Simulation summary

## gaseous AgCl, name: silver monochloride
B2GP-PLYP-D3(BJ)//ωB97X-D3(BJ) results
remark: not checked against measurements
adiabatic ionization energy (AIE): 9.86 eV
vertical EA: 1.43 eV
adiabatic electron affinity (EA_a): 1.53 eV
first VDE of the corresponding monoanion: 1.65 eV

## clean (100) surface of MgO, reaction Mg(CF3COO)* + CF3COOH(g) → Mg(CF3COO)2* + H* (on O) at a top Mg atom (originally bonded to 5 O), 1.41 nm² surface cell
ωB97M-V//r²SCAN+rVV10 results
remark: not checked against measurements; a state may be metastable
reaction energy of ligand uptake: -1.11 eV